Simulation summary

| compound | functional | remark | result |
|---|---|---|---|
| gas-phase dissociative electron attachment e⁻ + Ge(vinyl)3 → Ge(vinyl)2 + C2H3⁻ | PBE0-D3(BJ)//ωB97X-D3(BJ) | not checked against measurements | thermochemical threshold at 0 K 1.84 eV |
| reaction Mo(N(CH3)2)N* + H* → MoN* + HN(CH3)2* on Mo/N-terminated β-Mo2N(001) | optB88-vdW//rev-vdW-DF2 | this method puts whole depositions too far uphill | reaction energy for separately adsorbed reactants and products 0.75 eV |